COOH on Mo(110) in the presence of preadsorbed EtCp (2.3 ligands/nm²), lateral cell area: 1.75 nm² by rev-vdW-DF2 => closest O(ads)–Mo(surf) contact 2.16 Å, closest C(ads)–Mo(surf) contact 2.10 Å, max. O-C bond length (adsorbate) 1.37 Å, O–H bond length in the adsorbate 0.98 Å